DFT results

uncovered (111) face of copper, C atom (in C2H6ClSi; bonded to 3 H and Si; one of 2 alike) of reacted SiMe2Cl2 (split into C2H6ClSi (on Cu) and Cl (on Cu)), coverage 1.14 per nm² by PBEsol ΔSCF on r²SCAN+rVV10 geometries (remark: its lab check passed, but had no case like this; other products may be lower) → core-level C 1s binding energy (from the Fermi level, calibrated to one measured line) 283.69 eV
adsorbate-free CoSi2(111) cut to expose an intact Si-Co-Si sandwich layer, C atom (in CH3Al; bonded to 3 H and Al) of reacted AlHMe2 (split into CH3Al (on Co and Si), H (on Co and Si) and CH3 (on Si)), coverage 0.91 per nm² by PBEsol ΔSCF on r²SCAN+rVV10 geometries (remark: its lab check passed, but had no case like this; other products may be lower) → core-level C 1s binding energy (from the Fermi level, calibrated to one measured line) 283.23 eV